rev-vdW-DF2 gives an ordered monolayer of the thiol C8H18S (R-SH → RS* + ½ H2, R = octyl) on (100) face of bare copper (3.94 molecules/nm², 1 per cell) (remark: not checked against measurements) a Φ_bare of 4.82 eV.

r²SCAN+rVV10 on rev-vdW-DF2 geometries gives an ordered monolayer of the carboxylic acid C9H18O2 (R-COOH → RCOO* + ½ H2, R = octyl) on bare Mo(110) (4.09 molecules per nm², 2 per cell) (remark: not checked against measurements) a Φ_bare of 4.77 eV.

optB88-vdW on rev-vdW-DF2 geometries gives an ordered monolayer of the thiol C4H10S (R-SH → RS* + ½ H2, R = butyl) on (111) face of bare silver (3.97 molecules/nm², 2 per cell) (remark: not checked against measurements; noisy by about 0.05 eV) a Φ_bare of 4.81 eV.

optB88-vdW on rev-vdW-DF2 geometries gives an ordered monolayer of the carboxylic acid C7H6O2 (R-COOH → RCOO* + ½ H2, R = phenyl) on (0001) face of bare ruthenium (3.17 molecules/nm², 1 per cell) (remark: not checked against measurements; noisy by about 0.05 eV) a Φ_bare of 5.32 eV.

optB88-vdW on rev-vdW-DF2 geometries predicts that an ordered monolayer of the thiol C6H6S (R-SH → RS* + ½ H2, R = phenyl) on bare W(110) (4.72 molecules per nm², 2 per cell) (remark: not checked against measurements; noisy by about 0.05 eV) has a Φ_bare of 5.06 eV.